First-principles data

IrNbO8Ru2 in Imm2, #44, pressurized to 10 GPa | DFT (PBE) | density of states N(E) averaged over approximately E_F ± 0.4 eV: 0.464 states/eV per atom